With r²SCAN shifted to the HSE06 gap, we obtain for Na2AuF8 (C2/m) a refractive index n along [010] at λ = 589 nm of 1.60, a real part of the refractive index at 589 nm with the electric field 26° off the a axis of 1.63 and an index of refraction at 589 nm for light polarized 48° from the c-axis of 1.80.